First-principles data

We ran HSE12 on a thin film exposing the (11-20) face of barium hexafluoronickelate(IV) (thickness ~11 Å, Cl replacing the outermost F atoms) (remark: doubtful: this k-mesh is coarse for a metal) and found that its electron work function is 5.76 eV. When intermetallic Sr6PtBi2 (No. 189) is calculated with PET-OMat-S (machine-learned potential), the ΔE_f is -0.69 eV per atom. When intermetallic Ta4Mo3 (No. 12) is calculated with optB86b-vdW, the density of states within about 0.2 eV of the Fermi energy is 0.704 states/eV per atom. When a two-dimensional structure of lead zinc telluride (PbZnTe2) (No. 160) (N = 3 layers) is calculated with MACE-MPA-0+D3(BJ) (machine-learned potential), the cleavage energy is 0.33 J m-2. When cobalt nickel silicide (CoNiSi4) (No. 59) is calculated with r²SCAN, the unit cell dimension a is 3.764 Å, the lattice constant b is 5.343 Å, the unit cell dimension c is 7.536 Å, the ρ_calc is 5.039 g/cm³, the average nearest-neighbor distance is 2.290 Å and the shortest interatomic distance d_min is 2.276 Å. We ran PET-MAD-S 1.6 (machine-learned potential) on V4AuAsN2 (P-6m2) and found that its average volume per atom is 12.0 Å³ per atom. We ran HSE06+D3(BJ) on a sheet of AuBi2F12 (P-1) (1 layer) and found that its electron work function is 10.12 eV. When Se substituting for As (site 1 of 2) in MgHfAs2 (R3m) (1 in 32) is calculated with PET-OMAD-S (machine-learned potential), the substitution energy is -0.87 eV. When the C_Si defect in wadsleyite (dimagnesium silicate) (substituted fraction x = 1/8) is calculated with r2SCAN+rVV10, the substitution energy is 6.56 eV. We ran r2SCAN+D3(BJ)-ATM on a two-dimensional structure of ScPoBr (No. 59) (1 layer thick) and found that its electron affinity is 4.41 eV. When the Ga_In defect (site 2 of 6) in In6Se5S (No. 156) (substituted fraction x = 1/18) is calculated with HSE06+D3(BJ) (remark: doubtful: it includes the strain energy of another functional's geometry), the substitution energy is -0.08 eV. We ran HSE on the In_Si defect (9-fold site) in scandium rhodium silicide (ScRh3Si7) (No. 167) (substituted fraction x = 1/28) and found that its substitution energy is 1.10 eV. When the (11-20) surface plane of strontium yttrium sulfide (SrY2S3) (No. 164) (film 7.9 angstroms in thickness) is calculated with SevenNet-l3i5 (machine-learned potential), the surface energy per unit area is 0.82 J m-2. We ran r2SCAN+D3(BJ) on the H_i^{0} defect in titanium molybdenum selenide (TiMo3Se8) (No. 187) (36-site supercell) and found that its largest host-atom relaxation distance is 0.118 Å. When Zn2BaGeSi (No. 107) is calculated with rVV10, the density of states within about 0.4 eV of the Fermi energy is 0.207 states/eV per atom. When intermetallic RhRu3Ni2 (No. 6) is calculated with r²SCAN (remark: doubtful: a missing or small moment may come from starting with too little spin, or none), the density of states within about 0.4 eV of the Fermi energy is 1.267 states/eV per atom.